Calculated properties

MS-PBEl run on Al2O3 in Pm, No. 6, Cl replacing O (ClO) (site 8 of 9), 1 out of 18 (remark: doubtful: it includes the strain energy of another functional's geometry) finished: substitutional energy = 5.35 eV
GGA-PBEsol run on CaMg2Y3 in P4/mmm, No. 123, Mn replacing Mg (MnMg), 1 out of 8 finished: substitutional energy = 0.88 eV
GGA-PBEsol run on Co2NiCu3Al6 in Cm, No. 8, Zn replacing Cu (ZnCu) (site 2 of 3), 1 out of 9 finished: substitutional energy = 0.72 eV
GGA-PBEsol run on CoNi3Cu4 in P-4m2, No. 115, Fe replacing Co (FeCo), 1 out of 4 finished: substitutional energy = -0.28 eV
BEEF-vdW run on MgSc4Ag5 in P4/mmm, No. 123, Hf replacing Sc (HfSc) (site 2 of 2), 1 out of 16 (remark: doubtful: it includes the strain energy of another functional's geometry) finished: substitutional energy = 0.87 eV
GGA-PBEsol run on CuIn in P6_3/mmc, No. 194, Sn replacing In (SnIn), 1 out of 12 finished: substitutional energy = -0.01 eV
r2SCAN+SOC run on Hf2Zn3Ga in Fmmm, No. 69, In replacing Zn (InZn) (site 2 of 2), 1 out of 18 (remark: doubtful: it includes the strain energy of another functional's geometry) finished: substitutional energy = 0.50 eV
r2SCAN meta-GGA run on Cd3Hg3S4Te2 in P3m1, I substituting for Te (site 1 of 2), 1 in 6 (remark: doubtful) finished: substitutional energy = -0.05 eV